Calculated properties

Task: estimate the rev-vdW-DF2//r2SCAN+rVV10 result for the reaction SiH3CH3(g) → SiH2CH3* + H* (dissociative adsorption) at the two atoms of one dimer (bare Si and bare Si) on clean Si(001)-2×1, strained by −3.0% in its plane (2.22 nm² cell) (remark: not checked against measurements).
Answer: binding energy before reaction (negative if bound) -0.52 eV and reaction energy ΔE, separated reactants → product -2.07 eV

Q: What does rev-vdW-DF2//r2SCAN+rVV10 give for the reaction O-Sn(NMe2)3* + H → O-Sn(NMe2)2* + HNMe2 (ligand's removal by a hydrogen atom; following O-H* + Sn(NMe2)4 → O-Sn(NMe2)3* + HNMe2; the grafted Sn is bonded to one O of the surface) on α-cristobalite SiO2(101) with 4.9 single silanols per nm² (1.63 nm² cell) (remark: not checked against measurements; the surface has already gained unpaired spins)?
A: The binding energy before reaction (negative if bound) is -0.99 eV.